First-principles data

- isolated slab with 7 metal-atom layers built from bulk P42/nmc Hf$_{0.5}$Zr$_{0.5}$O$_2$ in the (100) orientation, indexed on a 3.6 × 3.6 × 5.2 Å cell, Hf and Zr in alternate planes, bare: HSE06 on r²SCAN+rVV10 geometries (remark: not checked against measurements; the film left that phase as it relaxed, and what it became depends on the search) surface excess energy per unit area relative to the parent crystal, averaged over both sides 1.409 J/m2, ΔE$_{tot}$ w.r.t. the bulk P21/c phase 590.3 meV per cation, abs(E$_{vac}$(top face) − E$_{vac}$(bottom face)) 0.00 eV
- surface reaction CH$_2$CH(CH$_2$)O(ads) + O(ads) → CH$_2$CH(CH)O(ads) + OH(ads) on Ir(211): harmonic transition-state theory on rev-vdW-DF2 (remark: this method missed its lab check on barriers) common logarithm of the rate constant of the forward reaction in s⁻¹ per site, at 200 °C and unit coverages -3.0, common logarithm of the rate constant of the forward reaction in s⁻¹ per site, at 300 °C and unit coverages -0.2, common logarithm of the rate constant of the forward reaction in s⁻¹ per site, at 400 °C and unit coverages 1.7, log10 of the reverse rate constant in s⁻¹ at 300 °C, per site at unit coverages -1.0
- amorphous InZnO_x (In/Zn = 1/1), Zn atom (bonded to 4 O; 3.97 Å from the defect) at an O vacancy holding two H (charge +2; as one H on metal and a hydroxyl; the missing O was bonded to 3 In and 1 Zn; nearest metals Zn at 1.9 Å, In at 2.2 Å, In at 2.2 Å, In at 2.7 Å and Zn at 3.3 Å): LAK on r²SCAN geometries (remark: such values missed their lab check; a learned potential made the glass; the structure isn't a minimum in HSE06) C_Q(⁶⁷Zn) -13.0 MHz
- the gas-phase dissociative ionization e⁻ + SI → S⁺ + I + 2 e⁻: ωB97M-V//ωB97X-D3(BJ) (remark: not checked against measurements) thermochemical threshold at 0 K 12.54 eV
- diamond cubic Si in Fd-3m, B on Si's site next to interstitial Fe, charge +1, spin 2, about Cs symmetry, nucleus: Si with 1 B at 2.14 Å, 3 Si at 2.37 to 2.45 Å and 1 Fe at 2.64 Å, 2.64 Å from the atom with the most spin: DD-PBE0 on HSE06 geometries net unpaired spin inside the atomic Voronoi polyhedron 0.019 electrons
- am-InGaZnO$_4$, O atom (neighbours Zn at 1.92 Å (which has 4 O), Zn at 2.03 Å (4 O), In at 2.17 Å (6 O), In at 2.23 Å (6 O); 2.58 Å from the defect) at an O vacancy holding one H (charge +1; as H on metal; the missing O was bonded to 1 Ga and 2 Zn; nearest metals Ga at 1.7 Å, Zn at 2.2 Å, Zn at 2.3 Å, Ga at 3.2 Å and Ga at 3.4 Å): LAK ΔSCF on r²SCAN geometries (remark: not checked against measurements; a learned potential made the glass; without the cell's charged background, about 0.2 eV higher per unit of positive charge) O 1s XPS binding energy shift vs. the mean over O atoms in the defect-free film -0.10 eV
- electron-impact ion-pair formation from gas-phase BH$_2$(SiH$_3$) yielding BH$_2$⁺ and SiH$_3$⁻: CCSD(T)//ωB97X-D3(BJ) (remark: not checked against measurements) thermochemical threshold at 0 K 10.48 eV
- densified form of amorphous SiO$_2$, one Xe atom, at one cell's bottleneck, in a ring of 8 Si and 8 O atoms, centred 1.69 Å from the nearest atom of the undisturbed glass, closest contact Xe to O 2.70 Å: r²SCAN+rVV10 (remark: not checked against measurements; the glass is a bond-switching model) permeation energy barrier ΔE$_{perm}$ (top of the easiest pathway through the glass, with the free gas as zero) 4.09 eV, migration energy E$_m$ (deepest site to the peak of the lowest-barrier path across the glass) 3.94 eV, zero-point contribution to the permeation barrier 0.02 eV
- (Ca, Si)-codoped w-AlN with Ca on 8.33% and Si on 8.33% of cation sites, (0001) film at -1% biaxial strain, one quasi-random Al40Ca4Si4N48 cell: r²SCAN+rVV10 mean in-plane Born effective charge of N (plane normal to c) -2.56 e, average Born effective charge of N along the c axis -2.70 e
- single Mn atom on freestanding monolayer h-BN with one B vacancy: r²SCAN+rVV10 (remark: not checked against measurements; leaving the opening costs more) penetration barrier through the sheet from the landing site 0.66 eV
- gas-phase reaction AsH2Et → AsH + C2H6: CCSD(T)//PBE0-D3(BJ) (remark: not checked against measurements) reaction enthalpy change, ΔH$_{rxn}$ (298 K) 120.8 kJ/mol
- theta-Al$_2$O$_3$ (100) slab model (space group C2/m, 6 cation layers, no substrate), indexed on a 11.8 × 2.9 × 5.6 Å cell, in-plane lattice relaxed, with areas as cut, bare: HSE06 on r²SCAN+rVV10 geometries (remark: not checked against measurements) surface energy σ (mean of both faces) 0.65 J/m2, energy relative to the bulk α (corundum, R-3c) phase 155.2 meV per cation, energy of the crystal that it was cut from relative to the bulk α (corundum, R-3c) phase 44.9 meV per cation, abs(E$_{vac}$(top face) − E$_{vac}$(bottom face)) 0.00 eV
- clean Cu(111), Hf(NO3)4 adsorbed on a full inhibitor layer of acetic acid (bound by AcOH → C2H3O2* + ½ H2; 6.7 per nm²), less one molecule per cell,, 1.48 nm² cell, gas at 10 Pa: transition-state theory on r²SCAN+rVV10 (remark: not checked against measurements; with estimated vibrations) log10 θ$_{mol}$,eq (fractional, non-reactive) at 250 °C -6.3
- oxygen vacancy (V_O) close to the interface between amorphous HfO$_2$ and amorphous SiO$_2$, 5.4 Å into the amorphous SiO2 from interface 1, total charge 0, reaction: Si-Si + H2 → Si-H + H-Si: HSE06 (remark: one path at one site in one model; the products have a lower arrangement; not checked against measurements) final-state energy, E$_{FS}$, with the bare neutral site and H$_2$ in the gas phase as the energy zero 1.57 eV
- molybdenum in Im$\bar{3}$m, Re substituting for Mo at the (112) coherent twin boundary: r²SCAN (remark: not checked against measurements) segregation energy at the site closest to the fault plane (negative = bound) -0.136 eV, ΔE$_{seg}$ (most favorable site near the fault, negative = segregation favored) -0.141 eV
- one Zn atom on a suspended graphene membrane with a four-atom pore made by removing one C and the three atoms bonded to it, where it lands, in a periodic sheet of 68 atoms: r²SCAN+rVV10 work function of the atom-bearing side 4.93 eV
- β-Si3N4(0001) with 6.0 OH and 6.0 NH per nm², reaction [C4H12NSi]* + Ru(tmm)(CO)3 → [C4H12NSi]Ru(tmm)(CO)2* + CO (Ru(tmm)(CO)3 = tricarbonyl(trimethylenemethane)ruthenium) at a full inhibitor layer of bis(dimethylamino)dimethylsilane (bound by SiMe2(NMe2)2 + H* → SiC4H12N* + C2H7N; 2.0 per nm²), less one molecule per cell,, 1.50 nm² cell, gas at 10 Pa: transition-state theory on optB88-vdW//r²SCAN+rVV10 (remark: not checked against measurements; an unconfirmed saddle; the slab has a lower form; with estimated vibrations) log10 of the site-normalised net rate (s⁻¹) at 150 °C, parallel reactions not considered -19.7, log10 of the site-normalised net rate (s⁻¹) at 250 °C, parallel reactions not considered -16.2, log10 of the site-normalised net rate (s⁻¹) at 350 °C, parallel reactions not considered -13.8
- S substituting for Sc at the metastable form of the coincidence interface of Al3Sc(111) with N-terminated wurtzite AlN(000-1), one solute atom per 1.16 nm², matched at 4:13 surface cells, rotated by 13.9°, AlN strained by 3.2% and 3.2%: r²SCAN (remark: this method missed its lab check; an idealized interface, with no sites tried inside the AlN; the clean interface may be only metastable; the conductor would break within itself first; the fracture surfaces are metastable) Rice-Wang strengthening energy per solute atom (positive = strengthening, negative = embrittling), solute remaining on the Al$_3$Sc surface -0.76 eV, change in work of separation per unit area, solute on the Al$_3$Sc fracture surface -0.11 J/m2
- the gas-phase dissociative electron attachment e⁻ + Mg(NEtMe)(OH) → Mg(OH) + NEtMe⁻: r²SCAN-D4//ωB97X-D3(BJ) (remark: not checked against measurements) thermochemical threshold at 0 K 2.14 eV
- the aqueous conversion of [Cu(CN)(H2O)3] (roughly tetrahedral, singlet, ligand bound by 1 C) to [Cu(CN)(H2O)] (linear, singlet, ligand bound by 1 C), balanced by liquid water; ligand, in any protonation state: cyanide: ωB97M-V/SMD//B3LYP-D4 with no outer waters (remark: not checked against measurements) change in standard Gibbs free energy at 25 °C -9.5 kJ/mol
- hafnium nitride in Fm$\bar{3}$m, randomly distributed substitutional S on N sites, 12.0 per 100 lattice sites, or 24% of the N sites, atoms at rest, averaged over directions: r²SCAN + Kubo-Greenwood on PBEsol geometries (remark: not checked against measurements) ρ$_{res}$ 48.5 micro-ohm cm, residual resistivity per unit defect concentration 4.0 μΩ cm per % of sites
- native-oxide model for ruthenium consisting of a disordered RuO$_2$ layer on Ru(0001) with 3.8 OH per square nanometre, TiCl4 adsorbed, 1.57 nm² cell: optB88-vdW//r²SCAN+rVV10 (remark: not checked against measurements; a structure isn't fully relaxed; its electronic state is in doubt; one patch of a glass that a learned potential made; the reference surface relaxed to a lower form) molecular adsorption energy (negative if bound) -2.15 eV
- Pbcn ZrO$_2$ (100) slab in vacuum (6 cation layers), indexed on a 5.0 × 5.6 × 5.2 Å cell, with 2 H2O taken up on each face per 29 Å² cell: r²SCAN+rVV10 (remark: this method missed its lab check; the Pbcn crystal isn't quite a minimum) surface energy σ (mean of both faces, relative to the crystal and free H2O at 0 K) -0.14 J/m2, reaction energy per H$_2$O taken up by the bare film (negative if exothermic) -2.189 eV
- B in place of one Ti atom 0.2 Å below the Si/Ti-terminated Ti5Si3(0001) surface, B relaxes off the site: r²SCAN+rVV10 on rescaled rev-vdW-DF2 geometries (remark: the same calculation in rev-vdW-DF2 missed its lab check on pure metals; the slab may have a lower magnetic state) reaction energy of B-for-Ti substitution by BH$_3$ gas, with 3/2 H$_2$(g) and solid Ti as by-products 0.62 eV, ΔE$_{seg}$ (this site minus the equivalent site at 5.1 Å depth) -1.69 eV
- the reaction CH2CHC(O)CHCHCHC* → CH2CHC(O)CHCCHC* + H* on Rh(111): rev-vdW-DF2 (remark: this method missed its lab check) activation barrier relative to the adsorbed reactant 0.61 eV
- Ru in P63/mmc, jump of one solute Pt atom into a neighboring Ru vacancy, 2.64 Å jump with fractional vector 0.33, 0.67, 0.5: PBEsol + a wind-force scattering model (remark: the same calculation in r2SCAN missed its lab check; its sign is often wrong in transition metals) electron-wind parameter K = ρZ_wind for I ∥ jump vector, counted negative when the wind drives the atom along the electron flow 26 micro-ohm cm
- substitutional ruthenium on an copper site in a-Cu$_{50}$Ta$_{50}$, mean over sites: PBEsol on r²SCAN geometries (remark: not checked against measurements; a learned potential made the glass; only 2 sites gave a value; sites were chosen for an easy hop of the host's atom) solute–vacancy binding energy for an adjacent Cu vacancy (positive = attraction) 0.03 eV, hopping barrier to a neighbouring vacant Cu site 0.76 eV
- product complex of the gas-phase abstraction Ni(tmeda)Cl2 + SiH3 → Ni(tmeda)Cl + SiH3Cl, doublet; tmeda: tetramethylethylenediamine: PBE0-D3(BJ)//ωB97X-D3(BJ) (ωB97X-V for some structures) (remark: not checked against measurements) relative enthalpy ΔH at 298 K (isolated reactants taken as zero) -145.8 kJ/mol
- [Ru(NCS)(H$_2$O)$_5$]2+ in water, octahedral, doublet, ligand bound by 1 N; ligand, in any protonation state: thiocyanate: ωB97M-V/SMD//B3LYP-D4 with 12 explicit outer waters total intrinsic atomic orbital (IAO) charge on the outer waters 0.80 e
- HF-induced splitting of the Si–N bond in a water-solvated silicon nitride cluster (SiF3-NHSi(OH)3), 3 further explicit waters, etchant at 1 mol/L, associative path: ωB97M-V/SMD//B3LYP-D4 (remark: this method missed its lab check) electronic energy ΔE of the third reaction intermediate (adduct) measured from the separated reactants -132.8 kJ/mol, E$_{el}$(TS4, Si–N cleavage) − E$_{el}$(separated reactants) -85.4 kJ/mol, product complex (PC) electronic energy relative to infinitely separated reactants -140.6 kJ/mol
- the reaction AlH(CH3)2I* → AlH(CH3)2* + I* on Al-terminated γ-TiAl(110): rev-vdW-DF2 (remark: this method puts whole depositions too far uphill; an adsorbate has partly split) ΔE$_{rxn}$ (species adsorbed separately) -0.04 eV
- Ge in Fd-3m, cleavage through a sheet of interstitial H in the (111) plane, 3.58 H per nm² or 1 per 2 primitive cells of the plane, neutral cell, cut between atomic planes 2.46 Å apart: PBEsol on rescaled r²SCAN geometries (remark: not checked against measurements; may be of another magnetic state; less certain, as the guest may lift the face's reconstruction) segregation energy per H atom from the bulk to the relaxed fracture surface (negative for an embrittler) -1.82 eV, change in relaxed work of separation ΔW$_{sep}$/W$_{sep}$,0 relative to the pure crystal -49.2 %, Griffith work of fracture after relaxation (both fracture surfaces together) 1.082 J/m2